[DFT-PBEsol] BaCuSi (P63/mmc, no. 194): density of states within about 0.2 eV of the Fermi energy = 0.702 states/eV per atom, G_VRH = 22.58 GPa, isotropic Young's modulus in the Voigt–Reuss–Hill (VRH) scheme = 59.66 GPa, elastic stiffness coefficient c11 = 88.26 GPa, elastic stiffness coefficient c12 = 51.11 GPa, elastic stiffness coefficient c13 = 33.18 GPa